First-principles data

triclinic Ba2Se3S (P1), Bi_Se (site 2 of 3), 1 out of 18 by PBEsol (remark: doubtful: the cells may differ in a second way, such as a distortion that only some of them made, so their differences needn't come from the stated change) => substitution energy 1.29 eV
Cu3SbTe4 (I-42m), neutral Cu-on-Sb antisite, 40-atom cell by OFR2 => mean density of states in a window of roughly ±0.4 eV centred on EF 0.487 states/eV per atom